| Crystal | System | Functional | Remark | one-third of the trace of the ¹H hyperfine tensor [MHz] | ¹H hyperfine interaction along the principal axis of weakest coupling [MHz] | ¹H HFCC (intermediate-magnitude principal component) [MHz] | Principal value of A(¹H) with the largest magnitude [MHz] |
|---|---|---|---|---|---|---|---|
| reduced-density amorphous InGaZnO4 (ρ = 5.24 g cm⁻³) | H atom (neighbours In at 1.75 Å (which has 3 O); nearest O at 2.97 and 2.97 Å) at an O vacancy holding one H (charge 0; as H on metal; the missing O was bonded to 2 In and 2 Zn; nearest metals In at 2.1 Å, Zn at 2.4 Å, In at 2.4 Å, Zn at 2.6 Å and Ga at 4.1 Å) | DFT (r2SCAN) | not checked against measurements; a learned potential made the glass; this form is never the stable one in HSE06 | 18.7 | 12.9 | 13.5 | 29.7 |